AlIn2N6Sc3 (Pm, monoclinic) | PBEsol | hole effective mass (harmonic mean over directions) 0.425 mₑ | modulus of rigidity (Hill average) 125.4 GPa | VRH-averaged elastic modulus E 312.6 GPa | Poisson's ratio (Voigt–Reuss–Hill average) 0.246 | speed of sound (longitudinal, polycrystalline) 7.968 km/s
AgCu2Sc4Zn (R-3m, rhombohedral) | PBEsol | electronic DOS in a window of about ±0.2 eV centered on the Fermi energy 0.772 states/eV per atom | modulus of rigidity (Hill average) 39.05 GPa | VRH-averaged elastic modulus E 102.7 GPa | elastic modulus C11 155.0 GPa | elastic modulus C12 66.96 GPa | elastic modulus C13 57.59 GPa